MoRu3 in No. 187
functional: r²SCAN
ρ(300 K): 18.0 μΩ·cm